Calculated properties

V2MoB4 (Immm, #71), (100)-oriented surface, 6.0 Å film; r2SCAN+SOC; work function: 4.65 eV
SrPtIn (P2_13, #198), (001)-oriented surface, 14.0 Å film; LDA (remark: doubtful: it includes the strain energy of another functional's geometry); surface energy: 0.91 J/m²